* IrNiSi2 (Pmc21): HSE06 DOS near EF (about ±0.2 eV) 0.224 states/eV per atom, arithmetic mean of the Voigt and Reuss shear moduli 101.0 GPa, Hill-averaged Young's modulus 261.2 GPa, νH 0.292, longitudinal wave velocity of the polycrystalline aggregate 5.921 km s⁻¹, speed of sound (shear waves, polycrystal) 3.207 km s⁻¹
* As1 Au1 C2 Ta4 (P-6m2): SCAN DOS near EF (about ±0.2 eV) 0.282 states/eV per atom
* Ag1 Au1 In4 (P4/mmm), on the lattice of NiAuIn4: PBEsol DOS near EF (about ±0.2 eV) 0.309 states/eV per atom, orientationally averaged unscreened plasma frequency 7.861 eV, basal-plane Drude plasma energy ħω_p 7.823 eV, Drude plasma energy ħω_p along the c axis 7.935 eV, mean ρ0 × λ over crystal directions 10.42 10⁻¹⁶ Ω m², basal-plane resistivity scaling figure of merit (ρ0λ) 10.67 10⁻¹⁶ Ω m²
* Ag1 Sn2 Te3 (Immm): r²SCAN DOS near EF (about ±0.2 eV) 0.366 states/eV per atom
* trigonal BaSi2 (P-3m1): HSE06 DOS near EF (about ±0.2 eV) 0.222 states/eV per atom, average electron speed at the Fermi level 6.227 10⁵ m/s
* Al3 Ir1 (P2/c), on the lattice of AgAl3: rev-vdW-DF2 DOS near EF (about ±0.2 eV) 0.425 states/eV per atom
* L12 ZrRh3: WC DOS near EF (about ±0.2 eV) 0.883 states/eV per atom, average electron speed at the Fermi level 4.384 10⁵ m/s
* 2H-Au: HSE06 DOS near EF (about ±0.2 eV) 0.262 states/eV per atom